Simulation summary

| Formula | System | Functional | (-/2-) defect level below the bottom of the conduction band [eV] |
|---|---|---|---|
| 2H-molybdenum(IV) sulfide | Ge_Mo center | HSE | 0.52 |